When ZnK2F4 [I4/mmm] is calculated with r²SCAN, the rms displacement at 298 K (K, c) is 0.108 Å, the rms displacement at 298 K (K, perpendicular to c) is 0.132 Å, the rms displacement at 298 K (Zn, c) is 0.096 Å, the rms displacement at 298 K (Zn, perpendicular to c) is 0.083 Å, the rms displacement at 298 K (F, c) is 0.124 Å and the rms displacement at 298 K (F, perpendicular to c) is 0.133 Å.
We ran r²SCAN on Al3MgLiH12 [P21/c] and found that its rms displacement at 298 K (Li, a) is 0.182 Å, its rms displacement at 298 K (Li, b) is 0.173 Å, its rms displacement at 298 K (Li, c) is 0.175 Å, its rms displacement at 298 K (Mg, a) is 0.140 Å, its rms displacement at 298 K (Mg, b) is 0.136 Å and its rms displacement at 298 K (Mg, c) is 0.151 Å.
We ran r²SCAN on ZnGaAlSe4 [I-4] and found that its rms displacement at 298 K (Se, c) is 0.098 Å and its rms displacement at 298 K (Se, perpendicular to c) is 0.098 Å.
When AlGaP2 [R3m] is calculated with r²SCAN, the rms displacement at 298 K (Ga, c) is 0.084 Å, the rms displacement at 298 K (Ga, perpendicular to c) is 0.084 Å, the rms displacement at 298 K (Al, c) is 0.083 Å, the rms displacement at 298 K (Al, perpendicular to c) is 0.084 Å, the rms displacement at 298 K (P, c) is 0.079 Å and the rms displacement at 298 K (P, perpendicular to c) is 0.079 Å.
When perovskite ScTbO3 is calculated with r²SCAN, the rms displacement at 298 K (Tb, a) is 0.062 Å, the rms displacement at 298 K (Tb, b) is 0.078 Å, the rms displacement at 298 K (Tb, c) is 0.070 Å, the rms displacement at 298 K (Sc, a) is 0.061 Å, the rms displacement at 298 K (Sc, b) is 0.063 Å and the rms displacement at 298 K (Sc, c) is 0.063 Å.
When VCaOS2 [C2/m] is calculated with r²SCAN, the rms displacement at 298 K (O, a) is 0.073 Å, the rms displacement at 298 K (O, b) is 0.091 Å, the rms displacement at 298 K (O, c) is 0.090 Å, the rms displacement at 298 K (S, a) is 0.092 Å, the rms displacement at 298 K (S, b) is 0.079 Å and the rms displacement at 298 K (S, c) is 0.089 Å.
When AgCoInF6 [P-31c] is calculated with r²SCAN+U, the rms displacement at 298 K (Ag, c) is 0.125 Å, the rms displacement at 298 K (Ag, perpendicular to c) is 0.133 Å, the rms displacement at 298 K (Co, c) is 0.151 Å, the rms displacement at 298 K (Co, perpendicular to c) is 0.104 Å, the rms displacement at 298 K (In, c) is 0.145 Å and the rms displacement at 298 K (In, perpendicular to c) is 0.102 Å.
When SnFeSbO6 [P42nm] is calculated with r²SCAN+U, the rms displacement at 298 K (O, c) is 0.062 Å and the rms displacement at 298 K (O, perpendicular to c) is 0.077 Å.
When Al4CON2 [I-42m] is calculated with r²SCAN, the rms displacement at 298 K (N, c) is 0.061 Å and the rms displacement at 298 K (N, perpendicular to c) is 0.061 Å.
We ran r²SCAN on kesterite-type ZnAg2GeSe4 and found that its rms displacement at 298 K (Se, c) is 0.143 Å and its rms displacement at 298 K (Se, perpendicular to c) is 0.125 Å.
We ran r²SCAN on Er2Rh3Si [R-3m] and found that its rms displacement at 298 K (Er, c) is 0.082 Å, its rms displacement at 298 K (Er, perpendicular to c) is 0.088 Å, its rms displacement at 298 K (Rh, c) is 0.081 Å, its rms displacement at 298 K (Rh, perpendicular to c) is 0.076 Å, its rms displacement at 298 K (Si, c) is 0.071 Å and its rms displacement at 298 K (Si, perpendicular to c) is 0.083 Å.
We ran r²SCAN on CdAl4O7 [C2/c] and found that its rms displacement at 298 K (Cd, a) is 0.087 Å, its rms displacement at 298 K (Cd, b) is 0.078 Å, its rms displacement at 298 K (Cd, c) is 0.079 Å, its rms displacement at 298 K (Al, a) is 0.072 Å, its rms displacement at 298 K (Al, b) is 0.070 Å and its rms displacement at 298 K (Al, c) is 0.070 Å.
We ran r²SCAN+U on MnNiAg2O4 [P2/m] and found that its rms displacement at 298 K (Ag, a) is 0.097 Å, its rms displacement at 298 K (Ag, b) is 0.094 Å, its rms displacement at 298 K (Ag, c) is 0.075 Å, its rms displacement at 298 K (Ni, a) is 0.065 Å, its rms displacement at 298 K (Ni, b) is 0.066 Å and its rms displacement at 298 K (Ni, c) is 0.079 Å.
When Ti5Si4 [P41212] is calculated with r²SCAN, the rms displacement at 298 K (Ti, c) is 0.064 Å, the rms displacement at 298 K (Ti, perpendicular to c) is 0.063 Å, the rms displacement at 298 K (Si, c) is 0.065 Å and the rms displacement at 298 K (Si, perpendicular to c) is 0.067 Å.
When FeBr2·4H2O [P21/c] is calculated with r²SCAN+U+rVV10, the rms displacement at 298 K (Fe, a) is 0.137 Å, the rms displacement at 298 K (Fe, b) is 0.147 Å, the rms displacement at 298 K (Fe, c) is 0.133 Å, the rms displacement at 298 K (O, a) is 0.177 Å, the rms displacement at 298 K (O, b) is 0.192 Å and the rms displacement at 298 K (O, c) is 0.152 Å.
When Sr2CoUO6 [P21/c] is calculated with r²SCAN+U, the rms displacement at 298 K (U, a) is 0.060 Å, the rms displacement at 298 K (U, b) is 0.061 Å, the rms displacement at 298 K (U, c) is 0.060 Å, the rms displacement at 298 K (O, a) is 0.094 Å, the rms displacement at 298 K (O, b) is 0.097 Å and the rms displacement at 298 K (O, c) is 0.095 Å.
When CrNaGe2O6 pyroxene is calculated with r²SCAN+U, the rms displacement at 298 K (Na, a) is 0.130 Å, the rms displacement at 298 K (Na, b) is 0.099 Å, the rms displacement at 298 K (Na, c) is 0.115 Å, the rms displacement at 298 K (Cr, a) is 0.060 Å, the rms displacement at 298 K (Cr, b) is 0.062 Å and the rms displacement at 298 K (Cr, c) is 0.063 Å.
We ran r²SCAN on scheelite-type MoSrO4 and found that its rms displacement at 298 K (Sr, c) is 0.083 Å, its rms displacement at 298 K (Sr, perpendicular to c) is 0.088 Å, its rms displacement at 298 K (Mo, c) is 0.088 Å, its rms displacement at 298 K (Mo, perpendicular to c) is 0.075 Å, its rms displacement at 298 K (O, c) is 0.105 Å and its rms displacement at 298 K (O, perpendicular to c) is 0.104 Å.
We ran r²SCAN+rVV10 on YbIn2Se4 [Cccm] and found that its rms displacement at 298 K (Yb, a) is 0.140 Å, its rms displacement at 298 K (Yb, b) is 0.132 Å, its rms displacement at 298 K (Yb, c) is 0.111 Å, its rms displacement at 298 K (In, a) is 0.091 Å, its rms displacement at 298 K (In, b) is 0.136 Å and its rms displacement at 298 K (In, c) is 0.131 Å.
When Ba3La2(CO3)5F2 [C2/m] is calculated with r²SCAN, the rms displacement at 298 K (C, a) is 0.087 Å, the rms displacement at 298 K (C, b) is 0.083 Å, the rms displacement at 298 K (C, c) is 0.092 Å, the rms displacement at 298 K (O, a) is 0.106 Å, the rms displacement at 298 K (O, b) is 0.102 Å and the rms displacement at 298 K (O, c) is 0.124 Å.
We ran r²SCAN+U on SnCoZnO4 [Imma] and found that its rms displacement at 298 K (Zn, a) is 0.078 Å, its rms displacement at 298 K (Zn, b) is 0.074 Å, its rms displacement at 298 K (Zn, c) is 0.075 Å, its rms displacement at 298 K (Co, a) is 0.073 Å, its rms displacement at 298 K (Co, b) is 0.070 Å and its rms displacement at 298 K (Co, c) is 0.070 Å.
When Gd2SiO5 [P21/c] is calculated with r²SCAN, the rms displacement at 298 K (O, a) is 0.086 Å, the rms displacement at 298 K (O, b) is 0.090 Å and the rms displacement at 298 K (O, c) is 0.088 Å.
When Cu2Y2O5 [C2/m] is calculated with r²SCAN, the rms displacement at 298 K (O, a) is 0.116 Å, the rms displacement at 298 K (O, b) is 0.089 Å and the rms displacement at 298 K (O, c) is 0.100 Å.
We ran r²SCAN+U on AuFeO4 [I41md] and found that its rms displacement at 298 K (Fe, c) is 0.057 Å, its rms displacement at 298 K (Fe, perpendicular to c) is 0.067 Å, its rms displacement at 298 K (Au, c) is 0.046 Å, its rms displacement at 298 K (Au, perpendicular to c) is 0.049 Å, its rms displacement at 298 K (O, c) is 0.064 Å and its rms displacement at 298 K (O, perpendicular to c) is 0.089 Å.
We ran r²SCAN on Na2CuScF7 [Pnma] and found that its rms displacement at 298 K (Sc, a) is 0.080 Å, its rms displacement at 298 K (Sc, b) is 0.085 Å, its rms displacement at 298 K (Sc, c) is 0.088 Å, its rms displacement at 298 K (F, a) is 0.116 Å, its rms displacement at 298 K (F, b) is 0.118 Å and its rms displacement at 298 K (F, c) is 0.129 Å.
We ran r²SCAN+rVV10 on monoclinic YNa3Cl6 and found that its rms displacement at 298 K (Cl, a) is 0.168 Å, its rms displacement at 298 K (Cl, b) is 0.160 Å and its rms displacement at 298 K (Cl, c) is 0.179 Å.
When cerussite (PbCO3) [Pnma] is calculated with r²SCAN, the rms displacement at 298 K (Pb, a) is 0.115 Å, the rms displacement at 298 K (Pb, b) is 0.122 Å, the rms displacement at 298 K (Pb, c) is 0.110 Å, the rms displacement at 298 K (C, a) is 0.101 Å, the rms displacement at 298 K (C, b) is 0.103 Å and the rms displacement at 298 K (C, c) is 0.111 Å.
We ran r²SCAN on CsBe4B3O9 [Pnma] and found that its rms displacement at 298 K (B, a) is 0.071 Å, its rms displacement at 298 K (B, b) is 0.068 Å, its rms displacement at 298 K (B, c) is 0.077 Å, its rms displacement at 298 K (O, a) is 0.080 Å, its rms displacement at 298 K (O, b) is 0.073 Å and its rms displacement at 298 K (O, c) is 0.094 Å.
We ran r²SCAN on Sn6V6Gd [P6/mmm] and found that its rms displacement at 298 K (Gd, c) is 0.088 Å, its rms displacement at 298 K (Gd, perpendicular to c) is 0.073 Å, its rms displacement at 298 K (V, c) is 0.062 Å, its rms displacement at 298 K (V, perpendicular to c) is 0.073 Å, its rms displacement at 298 K (Sn, c) is 0.068 Å and its rms displacement at 298 K (Sn, perpendicular to c) is 0.077 Å.
When Re2K4OCl10 [I4/mmm] is calculated with r²SCAN+rVV10, the rms displacement at 298 K (K, c) is 0.163 Å, the rms displacement at 298 K (K, perpendicular to c) is 0.190 Å, the rms displacement at 298 K (Re, c) is 0.099 Å, the rms displacement at 298 K (Re, perpendicular to c) is 0.116 Å, the rms displacement at 298 K (O, c) is 0.100 Å and the rms displacement at 298 K (O, perpendicular to c) is 0.131 Å.
When tetragonal VSmO4 [I41/amd] is calculated with r²SCAN, the rms displacement at 298 K (Sm, c) is 0.062 Å, the rms displacement at 298 K (Sm, perpendicular to c) is 0.073 Å, the rms displacement at 298 K (V, c) is 0.059 Å, the rms displacement at 298 K (V, perpendicular to c) is 0.073 Å, the rms displacement at 298 K (O, c) is 0.085 Å and the rms displacement at 298 K (O, perpendicular to c) is 0.103 Å.
When ScCuOSe [P4/nmm] is calculated with r²SCAN, the rms displacement at 298 K (Se, c) is 0.087 Å and the rms displacement at 298 K (Se, perpendicular to c) is 0.105 Å.